DFT results

(100)-oriented MgTaNbO₆ surface [#113], t_film = 9.5 Å by vdW-DF-cx → CBM depth below vacuum 5.04 eV